Compound & Symmetry & System & Functional & Remark & Result \\
\hline
gaseous H2S & - & name: hydrogen sulfide & ωB97X-D3(BJ) & - & harmonic vibrational wavenumber (mode 1 of 3, in increasing order) 1228 cm-1; harmonic vibrational wavenumber (mode 2 of 3, in increasing order) 2763 cm-1; harmonic vibrational wavenumber (mode 3 of 3, in increasing order) 2776 cm-1 \\
ZrF$_{4}$($\bar{1}$11) in the β phase & - & top Zr atom (originally bonded to 6 F) carrying 1 NH3, 1.80 nm² slab cell & r2SCAN+rVV10 & a state may be metastable & Bader partial charge on the zirconium atom 2.86 e; net Bader charge of all ligands 0.15 e; distance the Zr atom is displaced outwards 0.11 Å; bond length from the Zr atom to its nearest bonded surface atom 2.07 Å; number of remaining Zr–surface bonds 5 \\
reactant complex of the gas-phase reaction Al(CH3CH(CH3)O)(CH3)2 + Si(OCH3)(OSiH3)3 → Al(CH3CH(CH3)O)(CH3O)(CH3) + Si(CH3)(OSiH3)3 & - & singlet; second reactant: a molecular model of a methoxy group; surface modeled: silica & PBE0-D3(BJ)//ωB97X-D3(BJ) & not checked against measurements & enthalpy relative to the separated reactants at 298 K -96.1 kJ mol⁻¹ \\
amorphous oxide of In and Ga in the atomic ratio 2:1 & - & O atom (bonded to 2 In and 1 Ga; to 1 In and 2 Ga without the defect; 3.68 Å from the defect) at an O vacancy (charge +2; the missing O was bonded to 1 In and 2 Ga; nearest metals Ga at 2.3 Å, Ga at 2.4 Å, In at 2.4 Å, Ga at 3.1 Å and Ga at 3.1 Å) & r²SCAN & such values missed their lab check; a learned potential made the glass; the structure isn't a minimum in HSE06; includes a lasting rearrangement of the glass & ¹⁷O QCC (C_Q) 5.90 MHz; η (EFG) 0.58 \\
Si(100)-(2×1), with one Cl on each dimer atom & - & etch step (*Si)2(*SiCl)SnCl + HCl(g) → (*Si)(*SiCl)SnCl2 + *SiH (HCl breaking the Sn-Si back bond; Sn in place of the reacting Si atom), 1.18 nm² cell & HSE06-D3(BJ)//r2SCAN+rVV10 with a ωB97M-V cluster correction & r2SCAN+rVV10 missed its lab check on barriers; a higher saddle may lie on the way; a lower path may exist & activation barrier relative to the adsorbed reactants 1.95 eV; TS energy relative to isolated reactants 1.78 eV; energy barrier for the reverse reaction 1.52 eV; overall reaction barrier, taken as the greatest climb from any state to one after it 1.95 eV \\
gas-phase reaction Mo(NtBu)2H2 → Mo(NtBu)2H + H & - & - & PBE0-D3(BJ) & - & reactant Mo-H distance to the leaving group 1.727 Å; Wiberg-Mayer bond order to the leaving group (total) 0.77; compliance-based force constant of the bond that breaks 193 N/m; net Bader charge on the leaving group in the reactant -0.40 e; vertical bond dissociation energy, electronic energy only 310 kJ mol⁻¹ \\
gas-phase reaction Ru(dmbd)(CO)2 + C6H5OH → RuH(OC6H5)(dmbd)(CO)2 & - & second reactant: a molecular model of a phenolic hydroxyl; surface modeled: an oxidised carbon mask, or a resist; dmbd: 2,3-dimethylbutadiene & ωB97X-D3(BJ) & - & Hirshfeld charge of Ru in the first reactant 0.30 e; length of the hydrogen–oxygen bond that reacts in the second reactant 0.96 Å; MBO of the reacting H–O bond in reactant 2 0.96 \\
α-Al2O3 & R-3c & Cu on Al's site, charge 0, spin 1, about C3 symmetry, nucleus: O with 3 Al at 1.84 to 1.95 Å and 1 Cu at 1.93 Å, 1.93 Å from the atom with the most spin, mean of 3 alike & DD-PBE0 on HSE06 geometries & - & ¹⁷O A$_{iso}$ -28.4 MHz; anisotropic ¹⁷O hyperfine coupling constant b (A∥ = a + 2b) -12.7 MHz; ¹⁷O quadrupolar coupling constant C$_{Q}$ -3.56 MHz; spin-up minus spin-down electron count in the atom's Voronoi cell 0.133 electrons \\
P + Hf system (two neutral atoms in free space) & - & energetically most favorable electronic state identified & scalar-relativistic r2SCAN & - & gap from the lowest to the next electron configuration found with the atoms 1.2 Å apart 0.02 eV; gap from the lowest to the next electron configuration found with the atoms 1.3 Å apart 0.07 eV; gap from the lowest to the next electron configuration found with the atoms 1.4 Å apart 0.11 eV; gap from the lowest to the next electron configuration found with the atoms 1.5 Å apart 0.27 eV; gap from the lowest to the next electron configuration found with the atoms 1.6 Å apart 0.62 eV \\
a-InGaZnO$_{4}$ (low density, 5.53 g/cc) & - & O atom (neighbours Ga at 1.89 Å (which has 4 O), Ga at 1.91 Å (3 O), In at 2.12 Å (5 O); 3.04 Å from the defect) at an O vacancy (charge +1; the missing O was bonded to 1 Ga and 2 Zn; nearest metals Ga at 1.6 Å, Zn at 1.9 Å, Ga at 3.0 Å, Zn at 3.2 Å and Ga at 3.7 Å) & r²SCAN & not checked against measurements; a learned potential made the glass; this form is never the stable one in HSE06 & ¹⁷O isotropic hfcc -40.7 MHz; principal ¹⁷O hyperfine coupling constant of smallest magnitude -30.7 MHz; oxygen-17 principal hyperfine parameter A of intermediate magnitude -31.1 MHz; largest-magnitude principal value of the ¹⁷O hyperfine tensor -60.4 MHz \\
CaHfO$_{3}$ in its perovskite form & - & coherently strained (001) film, biaxial ε$_{∥}$ = +2%, P21/m symmetry & r2SCAN+rVV10 & not checked against measurements & average Ca–ligand bond length 2.474 Å; min. Ca bond length 2.346 Å; effective CN of Ca atoms 6.4; maximum displacement d$_{max}$ of Ca from its ideal site 0.29 Å; average Hf–ligand bond length 2.093 Å; min. Hf bond length 2.061 Å \\
electron-induced breakup of a free C$_{2}$F$_{5}$COF molecule into structurally rearranged CF$_{2}$CF$_{2}$CFO⁺, a neutral fluorine atom and 2 outgoing electrons & - & parent molecule: pentafluoropropionyl fluoride & r2SCAN-D4//ωB97X-D3(BJ) & - & thermodynamic threshold (T = 0 K) 14.04 eV \\
InAl7N8 & Cm & Ru on In's site, an ordered alloy, with the pure elements as reservoirs & r2SCAN with HSE06 band edges & not checked against measurements & E$_{form}$ (E$_{F}$ at midgap) 2.44 eV; thermodynamically stable charge state at E$_{F}$ = E$_{VBM}$ + E$_{g}$/2 1 e \\
Ta$_{2}$AlC & #194 & neutral V$_\text{Al}$ & r²SCAN & not checked against measurements & formation energy referenced to bulk Al 2.94 eV \\
asymmetric 52.2° grain boundary (5 -11 3)/(-5 -9 7) (Σ31) in bcc Mo & - & - & RPBE & not checked against measurements & GBE 1.82 J/m^2 \\
hydrolytic Si–N scission by the acid H$_{3}$O⁺(aq) in a Si(NH$_{2}$)(OH)$_{2}$-NHSiH$_{3}$ cluster representing silicon nitride & - & with 3 extra explicit water molecules and 1 M etchant, via an associative route & LC-ωPBE-D3(BJ)/SMD//B3LYP-D4 & this method missed its lab check; ωB97M-V's Si-N barriers are far below those from measured etch rates & Δ‡G at 25 °C (greatest increase from the reactants or any preceding local minimum) 19.4 kJ mol⁻¹; lg(k/s⁻¹) per bond from Eyring theory at 25 °C and c(etchant) = 1 mol/L 9.4 \\
amorphous InGaZnO_x (In/Ga/Zn molar ratio 2/1/3) & - & O atom (of a hydroxyl; neighbours In at 2.11 Å (which has 5 O), In at 2.25 Å (6 O); H at 0.980 Å; 0.98 Å from the defect) at interstitial H (charge -1; as a hydroxyl; nearest metals In at 2.5 Å, Zn at 2.7 Å, In at 2.8 Å, In at 2.8 Å and In at 3.1 Å) & r²SCAN & not checked against measurements; a learned potential made the glass; it may ionize in a larger cell; metals trap two of the electrons, and in HSE06 such forms are almost never as stable as charge +1; includes a lasting rearrangement of the glass; without the cell's charged background, about 0.2 eV higher per unit of positive charge; with the core hole its sign may differ & initial-state ΔBE(O 1s) vs. the O mean in the defect-free film 0.37 eV; defect-induced initial-state shift in the O 1s binding energy of the same atom 0.50 eV \\
gas-phase reaction AlMe2Cl → AlMe2 + Cl & - & - & ωB97M-V//PBE0-D3(BJ) in PySCF & not checked against measurements & enthalpy of bond dissociation at 298 K 522.2 kJ mol⁻¹ \\
a-SiO$_{2}$ slab with 4.1 surface OH per nm² & - & reaction AlMe3 → AlC2H6* + CH3* (AlMe3 = trimethylaluminium), in-plane cell area 1.45 nm² & r2SCAN+rVV10 & not checked against measurements; one patch of a glass that a learned potential made; the slab has a lower form & reaction energy from the separated reactants to the adsorbed products -2.67 eV \\
cuprite (cuprous oxide) & - & Sb$_\text{Cu}$ & r²SCAN & the spin is unsure & local magnetic moment on the Sb atom in charge state 0, within its PAW sphere 0.34 μB; local magnetic moment on the Sb atom in charge state -1, within its PAW sphere 0.10 μB \\
shorted thin-film capacitor of wurtzite-structured Al$_{0.67}$Sc$_{0.33}$N(0001) with Ti-terminated TiN(111) as top and bottom electrodes & - & 8 cation planes thick, ordered alloy with zigzag chains of the rarer cation, rock-salt TiN strained to fit the film, abrupt single-domain model, with 1/3 N removed for each outermost cation at its top interface, polarized toward the top interface & PBEsol with a finer k-mesh on r2SCAN+rVV10 geometries & not checked against measurements; the electrode is strained by up to 5.6%; includes any change in the interface's reconstruction & energy change from the stoichiometric interface (relative to N2 at 0 K, uncorrected) 3.03 eV per N removed \\
iridium (Ir) & #225 & (111) ISF, normal strain of −3% across the plane (negative = compressive), σ$_{⊥}$ held at the resulting value and its work included & r²SCAN & rough & expansion normal to the fault plane -0.01 Å \\
HF-assisted hydrolysis of the B–F bond of [B(OH)$_{3}$-F]⁻ in aqueous solution & - & 3 further explicit waters, etchant at 1 mol/L, an alternative to the lowest path found, dissociative path & DLPNO-CCSD(T)/CBS//B3LYP-D4 plus ωB97M-V/SMD solvation & this method missed its lab check & Δ‡G at 25 °C (greatest increase from the reactants or any preceding local minimum) 43.2 kJ mol⁻¹ \\
dissociation of adsorbed BBB into adsorbed B2 and an adsorbed B atom on Si-terminated PtSi(011) (axes b < a < c) & - & - & harmonic transition-state theory on optB88-vdW//rev-vdW-DF2 & the same calculation in rev-vdW-DF2 missed its lab check on barriers; the surface itself rearranges & log₁₀ of the forward rate constant k$_{f}$ (s⁻¹) at 200 °C 0.7; log₁₀ of the forward rate constant k$_{f}$ (s⁻¹) at 300 °C 2.8; log₁₀ of the forward rate constant k$_{f}$ (s⁻¹) at 400 °C 4.4 \\